V_As near the interface of Al2O3 with cation-terminated In0.5Ga0.5As(001), d = 2.0 Å from interface 1 on the In0.5Ga0.5As side, upper In0.5Ga0.5As (001) face with cation termination contacting Al2O3, 2×Ga + 2×In coordination by HISS (remark: one site in one model; includes a wider rearrangement of the stack; the same calculation in HSE06 missed its lab check) -> energy of the +1/-1 transition level relative to the valence-band edge of In0.5Ga0.5As 0.83 eV